Compound & Symmetry & Case & Functional & Result \\
\hline
Ca2Pd2Ag & C2/c & - & HSE12 & electronic DOS in a window of about ±0.2 eV centered on the Fermi energy 0.261 states/eV per atom \\
Lu3Co2Zn & P4/mmm & on the lattice of Y3Co2Zn & PBEsol & electronic DOS in a window of about ±0.2 eV centered on the Fermi energy 0.578 states/eV per atom; spin polarisation in the vicinity of the Fermi level 6.24 %; Hill shear modulus 42.33 GPa; E_Hill 104.4 GPa; C11 136.6 GPa; C12 26.69 GPa \\